DFT results

Pt4Au2Se3S3 (P3m1) was studied in r²SCAN, where its ΔE$_{f}$ equals -0.33 eV atom⁻¹.

C$_{10}$H$_{4}$As$_{2}$S$_{2}$ (P2$_{1}$/c) was studied in r2SCAN+D3(BJ), where its ΔE$_{f}$ equals 0.34 eV atom⁻¹.

CoMo$_{2}$Ni$_{3}$GeSi$_{5}$ (P4mm) was studied in PBEsol, where its ΔE$_{f}$ equals -0.36 eV atom⁻¹.

Cs$_{2}$SnCl$_{3}$Br (I4mm) was studied in LDA, where its ΔE$_{f}$ equals -1.90 eV atom⁻¹.

MgZn$_{5}$Te$_{6}$ (P3m1) was studied in WC (remark: doubtful: it includes the strain energy of another functional's geometry), where its ΔE$_{f}$ equals -0.45 eV atom⁻¹.

NiCo$_{6}$Pt (P$\bar{6}$m2) was studied in r2SCAN+rVV10, where its ΔE$_{f}$ equals -0.07 eV atom⁻¹.

Within r²SCAN, TiSSe (I2$_{1}$2$_{1}$2$_{1}$) is found to have a ΔE$_{f}$ of -1.15 eV atom⁻¹.

BaSrSbI (R3m) was studied in RPA@r2SCAN, where its ΔE$_{f}$ equals -1.65 eV atom⁻¹.

BaCaRuGaO$_{6}$ (F$\bar{4}$3m) was studied in HSE06 (remark: not the ground state), where its ΔE$_{f}$ equals -2.02 eV atom⁻¹.

yavapaiite-type SrGeP$_{2}$O$_{8}$ (C2/m) was studied in HSE06 (remark: doubtful: it includes the strain energy of another functional's geometry), where its ΔE$_{f}$ equals -2.51 eV atom⁻¹.

tetragonal UFe4C4 (uranium iron carbide) (I4/m) was studied in SevenNet-l3i5 (machine-learned potential), where its ΔE$_{f}$ equals -0.12 eV atom⁻¹.

Zr$_{2}$WMoS$_{8}$ (Pmm2) was studied in r2SCAN-L (remark: doubtful: it includes the strain energy of another functional's geometry), where its ΔE$_{f}$ equals -1.13 eV atom⁻¹.

MoRuCu (I4mm) was studied in HSE06 (remark: doubtful: it includes the strain energy of another functional's geometry), where its ΔE$_{f}$ equals 0.20 eV atom⁻¹.

Within LDA, Lu$_{3}$Rh$_{2}$Pt (P4/mmm) is found to have a ΔE$_{f}$ of -1.03 eV atom⁻¹.

Within BEEF-vdW, Ta$_{3}$W$_{2}$Nb (Cmmm) (remark: doubtful: it includes the strain energy of another functional's geometry) is found to have a ΔE$_{f}$ of -0.04 eV atom⁻¹.

Mn$_{5}$Ru (Amm2) was studied in MACE-MPA-0 (machine-learned potential), where its ΔE$_{f}$ equals -0.03 eV atom⁻¹.